First-principles data

compound  symmetry  functional  intrinsic resistivity at 300 K [micro-ohm cm]
LaAg$_2$Si$_2$  I4/mmm  PBEsol  13.2
ZrRhPtPd  Pmmm  r2SCAN  20.2